Calculated properties

1. BaZrHf2O7 (space group C2), on the lattice of BaZrTi2O7: AM05 theoretical min. direct gap 4.285 eV
2. C4H10NO5Re (space group Pca2_1), at 1 GPa: vdW-DF-cx theoretical min. direct gap 3.781 eV
3. C8H2Cl4O4 (space group C2/m), on the lattice of C8H2Br4O4: rVV10 theoretical min. direct gap 3.595 eV
4. Cs4CdSc2Cl12 (space group R-3m): DFT (PBEsol) theoretical min. direct gap 3.650 eV